Calculated properties

Ru(0001) (clean surface), reaction C8H18O3P* + H2O → OctPO3H2 + OH* at a full inhibitor layer of octylphosphonic acid (bound by OctPO3H2 → PC8H18O3* + ½ H2; 5.7 per nm²), in-plane cell area 1.57 nm² by RPBE//r2SCAN+rVV10 (remark: r2SCAN+rVV10 missed its lab check on layers' densities and losses; a higher saddle may lie on the way; other bonds change too) => ETS relative to the separated reactants 2.17 eV
Mo(110) (clean surface), reaction Mo(CO)6 → Mo(CO)5* + CO* at a full inhibitor layer of N,N-dimethylaniline (bound by PhNMe2 → C8H10N* + ½ H2; 2.0 per nm²), in-plane cell area 1.54 nm² by rev-vdW-DF2//r2SCAN+rVV10 (remark: not checked against measurements; from a constrained structure, not a true saddle) => ETS relative to the separated reactants 0.04 eV, barrier height measured from the adsorbed state 0.54 eV, change in transition-state energy on inhibition, inhibited minus uninhibited, most favourable site on each surface 4.67 eV
wz-CoO(0001) with 5.7 bridging OH nm⁻², as a model of the native oxide on cobalt, reaction O-[C3H9Si]* + HfCl4 → O-HfCl3* + [C3H9Si]Cl at a full inhibitor layer of (dimethylamino)trimethylsilane (bound by SiMe3(NMe2) + H* → SiC3H9* + C2H7N; 2.8 per nm²), less one molecule per cell,, in-plane cell area 1.40 nm² by HSE06-D3(BJ)//r2SCAN+rVV10 (remark: not checked against measurements; a higher saddle may lie on the way; from a constrained structure, not a true saddle) => ETS relative to the separated reactants -1.11 eV, barrier height measured from the adsorbed state 2.48 eV
Cu(111) (clean surface), reaction Ru(EtCp)(NC4H4) → C11H12NRu* + H* (by C-H scission; Ru(EtCp)(NC4H4) = (ethylcyclopentadienyl)(pyrrolyl)ruthenium) at a full inhibitor layer of butanethiol (bound by BuSH → C4H9S* + ½ H2; 6.1 per nm²), less one molecule per cell,, in-plane cell area 1.48 nm² by optB88-vdW//r2SCAN+rVV10 (remark: not checked against measurements) => ETS relative to the separated reactants 2.38 eV, barrier height measured from the adsorbed state 3.24 eV, change in transition-state energy on inhibition, inhibited minus uninhibited, most favourable site on each surface 1.93 eV, ΔE_rxn (separated reactants → adsorbed products) 1.85 eV
W(110) surface covered by half a monolayer of oxygen on triply coordinated sites in a (2×1) pattern, reaction Hf(NMe2)4 → C8H23HfN4* + H* (by C-H scission, on the surface's metal atoms; Hf(NMe2)4 = tetrakis(dimethylamido)hafnium) at a full inhibitor layer of butanethiol (bound by BuSH → C4H9S* + ½ H2; 5.3 per nm²), less one molecule per cell,, in-plane cell area 1.70 nm² by rev-vdW-DF2//r2SCAN+rVV10 (remark: not checked against measurements; the reference layer relaxed to a lower form) => ETS relative to the separated reactants 1.59 eV, barrier height measured from the adsorbed state 2.12 eV, change in transition-state energy on inhibition, inhibited minus uninhibited, most favourable site on each surface 3.49 eV
a-Si2N2O with NH2, OH and NH surface densities of 1.7, 3.4 and 3.4 nm⁻², reaction O-H* + Hf(NMe2)4 → O-Hf(NMe2)3* + HNMe2 (Hf(NMe2)4 = tetrakis(dimethylamido)hafnium) at a full inhibitor layer of (dimethylamino)trimethylsilane (bound by SiMe3(NMe2) + H* → SiC3H9* + C2H7N; 2.5 per nm²), in-plane cell area 1.18 nm² by optB88-vdW//r2SCAN+rVV10 (remark: not checked against measurements; from a constrained structure, not a true saddle; its edge-sharing tetrahedra may be unusually reactive; one patch of a glass that a learned potential made; the slab has a lower form) => ETS relative to the separated reactants 3.31 eV, barrier height measured from the adsorbed state 4.25 eV, change in transition-state energy on inhibition, inhibited minus uninhibited, most favourable site on each surface 4.83 eV
a-HfO2 with a surface OH coverage of 6.7 per nm², reaction [C6H5N]H* + ZrCp(NMe2)3 → [C6H5N]Zr(C5H5)(NMe2)2* + HNMe2 (ZrCp(NMe2)3 = (cyclopentadienyl)tris(dimethylamido)zirconium) at a full inhibitor layer of aniline (bound by aniline + OH* → C6H6N* + H2O; 4.2 per nm²), in-plane cell area 1.19 nm² by ωB97M-V//r2SCAN+rVV10 (remark: not checked against measurements; from a constrained structure, not a true saddle; one patch of a glass that a learned potential made) => ETS relative to the separated reactants 2.41 eV, barrier height measured from the adsorbed state 3.27 eV
clean TiN(100) surface, reaction NiCp2 → Ni(C5H5)* + C5H5* (NiCp2 = bis(cyclopentadienyl)nickel) at a full inhibitor layer of aniline (bound by aniline → C6H6N* + ½ H2; 4.5 per nm²), less one molecule per cell,, in-plane cell area 1.78 nm² by rev-vdW-DF2//r2SCAN+rVV10 (remark: not checked against measurements; from a constrained structure, not a true saddle) => ETS relative to the separated reactants 3.00 eV, barrier height measured from the adsorbed state 3.61 eV, change in transition-state energy on inhibition, inhibited minus uninhibited, most favourable site on each surface 4.51 eV
F-terminated amorphous SiO2 (4.1 F nm⁻²), reaction F* + Hf(MeCp)2Me(OMe) → OMe* + Hf(MeCp)2MeF (Hf(MeCp)2Me(OMe) = methoxo(methyl)bis(methylcyclopentadienyl)hafnium), in-plane cell area 1.45 nm² by rev-vdW-DF2//r2SCAN+rVV10 (remark: r2SCAN+rVV10 missed its lab check on barriers; a higher saddle may lie on the way; an unconfirmed saddle; one patch of a glass that a learned potential made; the slab has a lower form) => ETS relative to the separated reactants -0.02 eV
a-MoO3 surface (4.1 OH nm⁻²) representing the native oxide of molybdenum, reaction [C4H10O3P]* + Ru(tmm)(CO)3 → [C4H10O3P]Ru(tmm)(CO)2* + CO (Ru(tmm)(CO)3 = tricarbonyl(trimethylenemethane)ruthenium) at a full inhibitor layer of butylphosphonic acid (bound by BuPO3H2 + OH* → PC4H10O3* + H2O; 3.4 per nm²), in-plane cell area 1.46 nm² by optB88-vdW//r2SCAN+rVV10 (remark: not checked against measurements; an unconfirmed saddle; one patch of a glass that a learned potential made) => ETS relative to the separated reactants 1.06 eV, barrier height measured from the adsorbed state 1.77 eV
(0001)-oriented β-Si3N4 surface exposing 6.0 Si-H sites/nm² and 6.0 NH sites/nm², reaction MoF6 → MoF5* + F* (opening one of the surface's Si-N bonds), in-plane cell area 1.50 nm² by HSE06-D3(BJ)//r2SCAN+rVV10 (remark: r2SCAN+rVV10 missed its lab check on barriers; the path was followed in a higher electronic state) => ETS relative to the separated reactants 1.54 eV
hydroxylated wz-ZnO(0001) slab with a bridging OH surface density of 5.6 nm⁻², reaction [C4H9S]* + Ru(EtCp)2 → EtCp* + [C4H9S]Ru(EtCp) (Ru(EtCp)2 = bis(ethylcyclopentadienyl)ruthenium) at a full inhibitor layer of butanethiol (bound by BuSH + OH* → C4H9S* + H2O; 5.5 per nm²), less one molecule per cell,, in-plane cell area 1.44 nm² by HSE06-D3(BJ)//r2SCAN+rVV10 (remark: not checked against measurements; from a constrained structure, not a true saddle; the polar slab has an unscreened field) => ETS relative to the separated reactants 5.04 eV, barrier height measured from the adsorbed state 5.61 eV
a-Al2O3 with a surface OH coverage of 7.2 per nm², reaction O-H* + WOCl4 → O-WOCl3* + HCl at a full inhibitor layer of aniline (bound by aniline + OH* → C6H6N* + H2O; 4.5 per nm²), in-plane cell area 1.11 nm² by r2SCAN+rVV10 (remark: not checked against measurements; from a constrained structure, not a true saddle; its electronic state is in doubt; one patch of a glass that a learned potential made; the slab has a lower form) => ETS relative to the separated reactants 3.51 eV, barrier height measured from the adsorbed state 4.03 eV, change in transition-state energy on inhibition, inhibited minus uninhibited, most favourable site on each surface 4.89 eV
unpassivated (010)-oriented NiSi (Pnma axes, with b the smallest lattice constant), reaction [C6H5N]H* + Ru(EtCp)2 → [C6H5N]Ru(EtCp)* + EtCpH (Ru(EtCp)2 = bis(ethylcyclopentadienyl)ruthenium) at a full inhibitor layer of aniline (bound by aniline → C6H6N* + H*; 2.7 per nm²), in-plane cell area 1.13 nm² by optB88-vdW//r2SCAN+rVV10 (remark: not checked against measurements; from a constrained structure, not a true saddle; other bonds change too; the slab has a lower form) => ETS relative to the separated reactants 2.36 eV, barrier height measured from the adsorbed state 3.59 eV
rutile SnO2(110) bearing 4.7 on-top (terminal) OH and 4.7 bridging OH per square nanometre, reaction O-H* + MoOCl4 → O-MoCl4(OH)*, in-plane cell area 1.29 nm² by rev-vdW-DF2//r2SCAN+rVV10 (remark: r2SCAN+rVV10 missed its lab check on barriers; other bonds change too; sensitive to the slab's thickness; the saddle may be that of another motion) => ETS relative to the separated reactants -0.14 eV
Pt(111) (clean surface), reaction MoCl5 → MoCl4* + Cl* at a full inhibitor layer of pyridine (bound by pyridine → C5H4N* + ½ H2; 4.2 per nm²), less one molecule per cell,, in-plane cell area 1.67 nm² by r2SCAN+rVV10 (remark: not checked against measurements; an unconfirmed saddle; the inhibitors move aside, over an unknown barrier) => ETS relative to the separated reactants -2.30 eV, barrier height measured from the adsorbed state 0.11 eV, change in transition-state energy on inhibition, inhibited minus uninhibited, most favourable site on each surface 0.80 eV
a-WO3 with 4.1 OH/nm² (W native oxide model), reaction O-H* + MoO2Cl2 → O-MoO2Cl* + HCl at a full inhibitor layer of butylphosphonic acid (bound by BuPO3H2 + OH* → PC4H10O3* + H2O; 1.4 per nm²), in-plane cell area 1.46 nm² by HSE06-D3(BJ)//r2SCAN+rVV10 (remark: not checked against measurements; an unconfirmed saddle; one patch of a glass that a learned potential made) => ETS relative to the separated reactants -0.37 eV, barrier height measured from the adsorbed state 0.45 eV, change in transition-state energy on inhibition, inhibited minus uninhibited, most favourable site on each surface -0.05 eV
amorphous Ta2O5 with 4.7 OH per nm², reaction O-H* + MoCl5 → O-MoCl4* + HCl at a full inhibitor layer of trimethoxy(propyl)silane (bound by Si(nPr)(OMe)3 + H* → SiC5H13O2* + CH4O; 1.6 per nm²), less one molecule per cell,, 1.27 nm² cell by rev-vdW-DF2//r2SCAN+rVV10 (remark: not checked against measurements; one patch of a glass that a learned potential made; the slab has a lower form) => ETS relative to the separated reactants -0.76 eV, barrier height measured from the adsorbed state 0.46 eV, change in transition-state energy on inhibition, inhibited minus uninhibited, most favourable site on each surface 1.18 eV, ΔE_rxn (separated reactants → adsorbed products) -1.33 eV, ΔEr for non-interacting reactants going to non-interacting products -1.09 eV
hydroxylated m-ZrO2(-111) with 4.5 bridging OH/nm², reaction [C4H10O3P]H* + Hf(NMe2)4 → [C4H10O3P]Hf(NMe2)3* + HNMe2 (Hf(NMe2)4 = tetrakis(dimethylamido)hafnium) at a full inhibitor layer of butylphosphonic acid (bound by BuPO3H2 + OH* → PC4H10O3* + H2O; 4.5 per nm²), less one molecule per cell,, in-plane cell area 1.33 nm² by rev-vdW-DF2//r2SCAN+rVV10 (remark: not checked against measurements; the reference layer relaxed to a lower form; the top may be a constrained point on the way into the layer) => ETS relative to the separated reactants -0.54 eV, barrier height measured from the adsorbed state 0.25 eV
bare cubic TaN(100), distorted, reaction MoCl5 → MoCl4* + Cl* at a full inhibitor layer of pyridine (bound by pyridine → C5H4N* + ½ H2; 5.2 per nm²), 1.54 nm² cell by rev-vdW-DF2//r2SCAN+rVV10 (remark: not checked against measurements; from a constrained structure, not a true saddle; its electronic state is in doubt; the ideal slab's distortion is peculiar to this cell; the reference layer relaxed to a lower form) => ETS relative to the separated reactants -0.85 eV, change in transition-state energy on inhibition, inhibited minus uninhibited, most favourable site on each surface 5.73 eV